DFT results

Sc3Mg2Cu (P4/mmm) by r2SCAN => nearest neighbours (Sc–Cu) 2.78 Å, nearest neighbours (Sc–Mg) 3.20 Å
C20H26N4O6 (P-1) by r²SCAN+rVV10 => nearest neighbours (H–N) 1.02 Å, nearest neighbours (C–H) 1.08 Å, nearest neighbours (C–O) 1.23 Å, nearest neighbours (C–C) 1.39 Å
Ag(C8H6ON4S)(PF6) (Cm) by r²SCAN+rVV10 => nearest neighbours (C–H) 1.08 Å, nearest neighbours (C–N) 1.32 Å, nearest neighbours (O–S) 1.50 Å, nearest neighbours (P–F) 1.61 Å, nearest neighbours (Ag–N) 2.34 Å
Ti6RhSe2 (P-62m) by r2SCAN => nearest neighbours (Ti–Rh) 2.48 Å, nearest neighbours (Ti–Se) 2.64 Å